Within r2SCAN ΔSCF on r2SCAN+rVV10 geometries, a P atom (in PH2; bonded to 2 H, and to 2 Ir of the surface) of reacted PH3 (split into PH2 (on Ir) and H (on Ir)) on uncovered (111) face of iridium (surface coverage 0.98 nm⁻²) (remark: not checked against measurements; other products may be lower) is found to have a core-level P 2p3/2 binding-energy shift (relative to P bonded to 3 H in gaseous PH3, after adding the adsorbate-free surface's work function) of -1.54 eV, an initial-state part of the P 2p3/2 shift (relative to P bonded to 3 H in gaseous PH3, after adding the adsorbate-free surface's work function) of 2.30 eV and a final-state (screening) part of the P 2p3/2 shift (relative to P bonded to 3 H in gaseous PH3, after adding the adsorbate-free surface's work function) of -3.84 eV. Within r2SCAN ΔSCF on r2SCAN+rVV10 geometries, a P atom (in PH2; bonded to 2 H, and to 3 Ru of the surface) of reacted PH3 (split into PH2 (on Ru) and H (on Ru)) on Ru(0001) slab with an ordered (2×2) overlayer of O adatoms in threefold hcp positions (¼ monolayer) (surface coverage 0.99 nm⁻²) (remark: not checked against measurements; other products may be lower) is found to have a core-level P 2p3/2 binding-energy shift (relative to P bonded to 3 H in gaseous PH3, after adding the adsorbate-free surface's work function) of -2.33 eV, an initial-state part of the P 2p3/2 shift (relative to P bonded to 3 H in gaseous PH3, after adding the adsorbate-free surface's work function) of 1.60 eV and a final-state (screening) part of the P 2p3/2 shift (relative to P bonded to 3 H in gaseous PH3, after adding the adsorbate-free surface's work function) of -3.93 eV.